First-principles data

[DFT-r2SCAN] rhombohedral Al7 Au3 La1 [R-3c, #167]: principal EFG component V_zz at the Au site = -6.99 ×10²¹ V/m², asymmetry parameter η of the Au EFG tensor = 0.66